Simulation summary

Compound	Space group	System	Functional	Remark	Surface energy [J/m^2]
Pd2Zn2Zr	P4/mbm, #127	(100) slab, film 11.0 angstroms in thickness	HSE06	doubtful: it includes the strain energy of another functional's geometry	1.63